First-principles data

| compound | symmetry | functional | remark | result |
|---|---|---|---|---|
| Sr2FeAlO6 | P4/mmm | r²SCAN+U | - | m_net per magnetic atom (spins free to rotate) 4.13 μ_B |
| ZnFeSi2O6 | C2/c | r²SCAN+U | - | m_net per magnetic atom (spins free to rotate) 0.00 μ_B |
| cubic Mo2CaO4 | #227 | r²SCAN+U | - | m_net per magnetic atom (spins free to rotate) 0.00 μ_B |
| orthorhombic RuFeNd | #74 | r2SCAN meta-GGA | 4f moments left out | m_net per magnetic atom (spins free to rotate) 2.88 μ_B; magnetisation μ₀M with spins free to rotate 0.62 T |
| orthorhombic MnCaGeO4 | #62 | r²SCAN+U | - | m_net per magnetic atom (spins free to rotate) 0.00 μ_B |